DFT results

Formula	Space group	Theory	Result
Pb2PtO6	Pnnm	DFT-r2SCAN	bulk-to-shear modulus ratio 2.22; longitudinal sound velocity 4.23 km s⁻¹; transverse sound velocity 2.24 km s⁻¹; average elastic wave velocity vm 2.51 km s⁻¹; Debye characteristic temperature 310 K; minimum lattice thermal conductivity 0.84 W/m-K
TlF3	Pnma	DFT-r2SCAN	ΔE(VB1–VB2) 0.00 eV